Calculations on an isolated sheet of ordered As<sub>2</sub>S<sub>1.5</sub>Se<sub>1.5</sub> with DFT-PBE yield an a of 3.685 Å, a b lattice parameter of 9.500 Å and a distance between the outermost atomic planes of 5.748 Å.

With DFT (LDA), we obtain for a (100)-oriented YSc<sub>3</sub>In<sub>2</sub>N<sub>6</sub> surface (C2/m) (4.9-Å-thick slab) (remark: doubtful: it includes the strain energy of another functional's geometry) an E<sub>surf</sub> of 2.5 J/m2.

With DFT-r2SCAN, we obtain for Ti<sub>3</sub>AlCrN<sub>5</sub> (Cm) a mass per unit volume of 5.314 g cm⁻³, an average nearest-neighbor distance of 2.040 Å, an a of 9.807 Å, a b lattice parameter of 2.951 Å, a unit-cell parameter c of 7.259 Å and a conventional-cell β of 119.5 deg.

Calculations on Co3NiSi8 (Pmmm) with DFT-PBE yield an a of 3.785 Å, a b lattice parameter of 5.380 Å and a unit-cell parameter c of 7.601 Å.